BaIn2Sb4 (Pnma), element: Sb; r²SCAN+rVV10, calibrated; isomer shift δ(¹²¹Sb) -0.81 mm/s